compound & symmetry & system & method & remark & result \\
\hline
Pt4Rh3Ru & No. 123 & - & DFT (PBEsol) & - & lowest optical-branch frequency at the BZ center (negative for an imaginary mode) 90.55 cm^-1 \\
AlMgScO4 & No. 160 & - & HSE06 hybrid DFT & - & calculated band gap 6.11 eV \\
CsK2P & Fm-3m & - & DFT (PBEsol) & - & mean atomic volume 32.6 A^3/atom \\
AlCuNi2 & No. 139 & - & rev-vdW-DF2 & - & density of states within about 0.2 eV of the Fermi energy 0.322 states/eV per atom; average v_F 6.873 10⁵ m/s \\
MnCaSrSeO6 & No. 82 & - & r2SCAN meta-GGA & not the ground state & mean atomic volume 11.5 A^3/atom \\
NiCu3Ag2 & P-3m1 & - & MACE-MPA-0 (machine-learned potential) & - & lowest optical-branch frequency at the BZ center (negative for an imaginary mode) 46.01 cm^-1 \\
AlCuTe2 & No. 6 & - & rev-vdW-DF2+U & doubtful & mean atomic volume 26.5 A^3/atom \\
ZnAl2Se4 & I-42m & +1% biaxial strain in the (110) plane & HISS & without LO-TO splitting & highest optical phonon frequency at Γ 419 cm^-1 \\